First-principles data

TASK predicts that an O vacancy near the interface of amorphous Al2O3 on β-Ga2O3(-201) (6.0 Å into the β-Ga2O3 from interface 1) (remark: one site in one model; shallow levels aren't counted) has a lowest-formation-energy charge state, E$_{F}$ at VBM of β-Ga$_{2}$O$_{3}$ of 2 e and a thermodynamically stable charge state with Fermi level at the conduction band edge of β-Ga$_{2}$O$_{3}$ of 0.00 e.